orthorhombic Mg5In (space group Amm2); revTPSS; D(E) averaged from about 0.4 eV below to about 0.4 eV above EF: 0.400 states/eV per atom
orthorhombic NaAuGe (space group Imm2), neutral vacant sodium site (Va(Na)) (site 2 of 2), cell size N_atoms = 24; DFT-r2SCAN; D(E) averaged from about 0.4 eV below to about 0.4 eV above EF: 0.327 states/eV per atom
orthorhombic Sc6NiZn5 (space group Cmmm), neutral vacant scandium site (Va(Sc)) (next to 1 Ni, 6 Sc and 7 Zn), cell size N_atoms = 36; HISS; D(E) averaged from about 0.4 eV below to about 0.4 eV above EF: 0.477 states/eV per atom
hexagonal ScAuGa (space group P-6m2), neutral antisite gold on the gallium sublattice (Au(Ga)), cell size N_atoms = 36; mBEEF (remark: doubtful); D(E) averaged from about 0.4 eV below to about 0.4 eV above EF: 0.430 states/eV per atom